compound  space group  system  functional  remark  formation energy [eV/atom]
Al2GaN3  P3m1  33% unlike-species pairs, P3m1 ordering  r2SCAN+rVV10  doubtful: it includes the strain energy of another functional's geometry  -1.4